{"formula": "HfTaV2S8", "sg": "P2/m, monoclinic", "case": "two-dimensional structure, 1L", "xc": "DFT-LDA", "electron work function [eV]": 5.83}